Simulation summary

Formula & Case & Method & Remark & Result \\
\hline
hydroxylated monoclinic HfO2(001), with 7.6 bridging OH per nm² & C atom (in C6H18N3Sn; bonded to 3 H and N; C-N 1.48 Å; one of 5 alike) of the adsorbed product of the step O-H* + Sn(NMe2)4 → O-Sn(NMe2)3* + HNMe2, coverage 0.95 per nm² & PBEsol ΔSCF on r2SCAN+rVV10 geometries & its lab check passed, but had no case like this; the product may have lower forms & C 1s binding energy (referenced to the vacuum level of the adsorbate-free surface, calibrated to one measured line) 290.13 eV \\
amorphous In-Ga-Zn oxide (In:Ga:Zn = 2:2:1) & Ga atom (bonded to 4 O at 1.80 to 1.89 Å), defect-free, quenched sample 3 & HSE06 on r2SCAN geometries & such values missed their lab check; a learned potential made the glass & ⁷¹Ga quadrupolar coupling constant C_Q 20.8 MHz \\
tetragonal (P42/nmc) ZrO2 with Ga on 3.12% of the cation sites and Ta on 3.12% of the cation sites & stress-free, one quasi-random Zr30GaTaO64 cell & DFT (LDA) & the same calculation in r2SCAN+rVV10 missed its lab check & total energy difference with respect to the polar Pca2_1 polymorph -2.0 meV per formula unit \\
amorphous Al2O3 on amorphous InGaZn4O7 & O atom (bonded to 3 Al at 1.77 to 1.92 Å; 5.0 Å into the amorphous Al2O3 from the interface) in a stack & DFT-HSE06 & one small model of the interface & net charge on O from ground-state IAO population analysis -0.89 e \\